Compound; Case; Functional; Remark; Mean Born effective charge of Al [e]; Mean Born effective charge of Hf [e]; Mean Born effective charge of Zr [e]; Mean Born effective charge of P [e]; Mean Born effective charge of O [e]
tetragonal (P42/nmc) Hf0.5Zr0.5O2 co-doped with 3.12 at.% Al and 3.12 at.% P (cation basis); stress-free, one quasi-random Hf15Zr15AlPO64 cell; r2SCAN+rVV10; "the tetragonal cell is distorted, and is tetragonal only on average; the cell is held, and may deform if free"; 3.30; 5.27; 5.36; 4.17; -2.61